Simulation summary

[HSE06] VTaO5 (Pnma, orthorhombic), (001) biaxial strain, ε = -3.6%: calculated band-gap energy = 3.50 eV